Relaxed structures from a DFT study of V at the (11-21)[1-100] symmetric tilt grain boundary in hcp Ru

They can include metastable forms and reference structures, such as a clean host or a free molecule. Learned potentials proposed many of the starting structures, and made any amorphous part.

A slab (Ru159V, net moment 0.5 μB), relaxed in r2SCAN with the first 28 atoms held:
160
Lattice="9.3673 0 0 -4.6836 8.9433 0 0 0 37.85" pbc="T T F"
Ru 1.324 0.808 16.659
Ru 6.008 0.808 16.659
Ru -1.018 5.279 16.659
Ru 3.666 5.279 16.659
Ru -0.171 2.824 17.26
Ru 4.512 2.824 17.26
Ru -2.513 7.295 17.26
Ru 2.17 7.295 17.26
Ru 3.639 0.375 17.881
Ru 8.323 0.375 17.881
Ru 1.298 4.847 17.881
Ru 5.981 4.847 17.881
Ru 2.342 2.521 18.608
Ru 7.025 2.521 18.608
Ru 0 6.993 18.608
Ru 4.683 6.993 18.608
Ru 1.017 0.392 19.326
Ru 5.701 0.392 19.326
Ru -1.324 4.863 19.326
Ru 3.359 4.863 19.326
Ru 0.151 2.844 19.934
Ru 4.834 2.844 19.934
Ru -2.191 7.316 19.934
Ru 2.492 7.316 19.934
Ru 3.34 0.829 20.549
Ru 8.024 0.829 20.549
Ru 0.998 5.301 20.549
Ru 5.682 5.301 20.549
Ru 1.372 4.048 6.492
Ru 6.055 4.048 6.491
Ru -0.97 8.52 6.492
Ru 3.713 8.52 6.492
Ru 2.156 1.632 7.057
Ru 6.84 1.631 7.057
Ru -0.186 6.103 7.057
Ru 4.498 6.103 7.057
Ru -0.954 3.68 7.615
Ru 3.73 3.68 7.615
Ru -3.296 8.152 7.615
Ru 1.388 8.152 7.615
Ru -0.177 1.22 8.223
Ru 4.506 1.22 8.223
Ru -2.519 5.691 8.223
Ru 2.165 5.691 8.223
Ru 1.351 3.26 8.921
Ru 6.035 3.26 8.921
Ru -0.991 7.732 8.921
Ru 3.693 7.732 8.921
Ru 2.14 0.818 9.547
Ru 6.823 0.818 9.547
Ru -0.202 5.289 9.547
Ru 4.481 5.289 9.547
Ru -0.976 2.84 10.2
Ru 3.707 2.84 10.2
Ru -3.318 7.312 10.2
Ru 1.366 7.312 10.2
Ru -0.197 0.406 10.841
Ru 4.487 0.406 10.841
Ru -2.538 4.878 10.841
Ru 2.145 4.878 10.841
Ru 1.364 2.434 11.499
Ru 6.047 2.434 11.499
Ru -0.978 6.906 11.499
Ru 3.706 6.906 11.499
Ru -0.194 4.467 12.131
Ru 4.49 4.467 12.131
Ru -2.536 8.939 12.131
Ru 2.148 8.939 12.131
Ru -0.981 2.031 12.766
Ru 3.703 2.031 12.766
Ru -3.322 6.503 12.766
Ru 1.361 6.503 12.766
Ru 2.146 4.063 13.412
Ru 6.83 4.063 13.412
Ru -0.196 8.534 13.412
Ru 4.488 8.534 13.412
Ru 1.364 1.62 14.065
Ru 6.048 1.619 14.065
Ru -0.978 6.091 14.065
Ru 3.706 6.091 14.066
Ru -0.199 3.651 14.716
Ru 4.485 3.651 14.716
Ru -2.541 8.122 14.716
Ru 2.143 8.122 14.716
Ru 3.701 1.198 15.355
Ru 8.385 1.198 15.355
Ru 1.359 5.67 15.355
Ru 6.043 5.67 15.354
Ru 2.178 3.226 15.995
Ru 6.861 3.227 15.995
Ru -0.164 7.698 15.995
Ru 4.519 7.698 15.995
Ru 2.49 3.248 21.213
Ru 7.174 3.247 21.212
Ru 0.148 7.719 21.212
Ru 4.832 7.72 21.212
Ru 5.645 1.222 21.85
Ru 0.962 1.222 21.851
Ru -1.38 5.694 21.85
Ru 3.303 5.692 21.85
Ru 0.177 3.671 22.487
Ru 4.861 3.673 22.488
Ru -2.163 8.145 22.491
Ru 2.519 8.143 22.485
Ru 3.3 1.641 23.14
Ru 7.982 1.64 23.142
Ru 0.957 6.111 23.142
Ru 5.64 6.11 23.143
Ru 2.517 4.08 23.789
Ru 7.2 4.082 23.79
Ru 0.176 8.553 23.788
Ru 4.858 8.552 23.787
Ru 0.958 2.053 24.435
Ru 5.64 2.054 24.437
Ru -1.383 6.52 24.436
Ru 3.299 6.527 24.432
Ru 2.516 0.016 25.068
Ru 7.196 0.02 25.075
Ru 0.172 4.491 25.077
Ru 4.855 4.494 25.076
Ru 3.301 2.456 25.718
Ru 7.984 2.457 25.715
Ru 0.957 6.923 25.719
Ru 5.642 6.928 25.714
Ru 0.175 0.423 26.35
Ru 4.863 0.421 26.35
Ru -2.163 4.893 26.355
Ru 2.514 4.9 26.352
Ru 0.955 2.865 27.011
Ru 5.641 2.872 27.006
Ru -1.384 7.341 27.011
Ru 3.297 7.334 27.011
Ru 2.504 0.832 27.64
Ru 7.205 0.825 27.656
Ru 0.179 5.299 27.654
Ru 4.864 5.318 27.655
Ru -1.393 3.28 28.308
Ru 3.29 3.262 28.312
Ru -3.73 7.747 28.298
Ru 0.951 7.75 28.303
Ru 0.163 1.247 28.91
Ru 4.869 1.255 28.916
Ru -2.186 5.712 28.932
Ru 2.507 5.709 28.933
Ru 0.986 3.67 29.635
Ru 5.649 3.665 29.636
Ru -1.382 8.187 29.632
Ru 3.31 8.155 29.621
V 2.594 1.669 30.213
Ru 7.243 1.676 30.241
Ru 0.191 6.143 30.239
Ru 4.888 6.155 30.227
Ru -1.369 4.106 30.791
Ru 3.329 4.09 30.799
Ru -3.714 8.586 30.797
Ru 0.96 8.556 30.791
Ru 4.735 2.004 31.344
Ru 0.221 1.98 31.359
Ru -2.151 6.538 31.351
Ru 2.518 6.522 31.354
